DFT results

When tetragonal NiCu₂ (space group I4/mmm) is calculated with PBEsol, the phonon-limited basal-plane resistivity at room temperature is 2.859 μΩ·cm, the phonon-induced electrical resistivity in the c direction at room temperature is 3.000 μΩ·cm, the λ is 0.132 and the electron mean free path (EMFP) at room temperature is 25.86 nm.

When tetragonal LaIr₂Al₂ (space group I4/mmm) (using the LaIr₂Ga₂ cell parameters) is calculated with r2SCAN, the phonon-limited basal-plane resistivity at room temperature is 29.24 μΩ·cm, the phonon-induced electrical resistivity in the c direction at room temperature is 11.40 μΩ·cm, the λ is 0.313 and the electron mean free path (EMFP) at room temperature is 8.043 nm.